1. ThNi (Cmcm): r²SCAN magnetic moment 0.00 μB/atom
2. CSTi3 (No. 186): r²SCAN magnetic moment 0.00 μB/atom
3. KY2CuS4 (Cmcm): r²SCAN magnetic moment 0.00 μB/atom
4. Co2Fe13 (No. 12): r²SCAN magnetic moment 2.53 μB/atom
5. Ba2O5Sc2 (No. 55): r2SCANh magnetic moment 0.00 μB/atom
6. La2Ni4Zn5 (No. 69): r²SCAN magnetic moment 0.00 μB/atom
7. rock-salt BrNa: r²SCAN magnetic moment 0.00 μB/atom
8. O4Pd3Sr (No. 223): r2SCAN+rVV10 magnetic moment 0.00 μB/atom
9. La2Mn3ZnGe4 (P-4m2): r²SCAN magnetic moment 0.00 μB/atom
10. Ba2VO4 (P21/c): r2SCANh (remark: the magnetic order is undecided) magnetic moment 0.14 μB/atom
11. HgLiPS4 (No. 82): r²SCAN magnetic moment 0.00 μB/atom
12. Al2NiRh (No. 225): r²SCAN magnetic moment 0.00 μB/atom